{"formula": "trigonal Mg2PbP2", "sg": "P-3m1, trigonal", "case": "temperature: 300", "xc": "Boltzmann equation in PET-MAD (on a structure that the potential relaxed and DFT didn't)", "Λ50 at room temperature (phonon BTE, MLIP) [nm]": 1.9}
{"formula": "Cs3AuSe2", "sg": "R-3c", "case": "temperature: 300", "xc": "Boltzmann equation in PET-MAD (on a structure that the potential relaxed and DFT didn't)", "Λ50 at room temperature (phonon BTE, MLIP) [nm]": 15.3}